Simulation summary

Mo2 O23 Re2 Ta4 [R32, no. 155] by HSE06 hybrid DFT → calculated bandgap 2.85 eV
MgNb2O4 [Cc] by HSE06 hybrid DFT → calculated minimum direct band gap 2.35 eV, bandgap calculated with spin–orbit coupling (SOC) 2.16 eV